Simulation summary

Q: What does r2SCAN on HSE06 geometries give for a native nitrogen interstitial in beta-silicon nitride (charge -2, spin 1/2, about C1 symmetry, nucleus: N with 3 Si at 1.76 to 1.83 Å, part of the defect and with the most spin) (remark: this charge is never the stable one; in a test radical the isotropic part was over 25% off the all-electron value)?
A: The isotropic part of the nitrogen-14 hyperfine tensor is 33.4 MHz and the axial part b of the ¹⁴N hyperfine interaction (A∥ = a_iso + 2b) is 29.4 MHz.